DFT results

MgFePd$_6$ in I4mm | PET-OMat-S (machine-learned potential) | elastic tensor component C$_{44}$ 77.46 GPa | isotropic Poisson ratio (VRH) 0.335 | v$_L$ (polycrystal) 4.557 km/s | isotropic aggregate V$_S$ 2.268 km/s | elastic Debye temperature θ$_D$ 306.2 K